| crystal | case | theory | remark | work function change upon coating [eV] |
|---|---|---|---|---|
| bare Cu(100) | ordered monolayer of the thiol C2H6S (R-SH → RS* + ½ H2, R = ethyl), 4.51 molecules per nm², 2 per cell | rev-vdW-DF2 | this kind of calculation missed its lab check; without the metal adatoms that real thiolates bind; such changes were mostly too negative | -1.32 |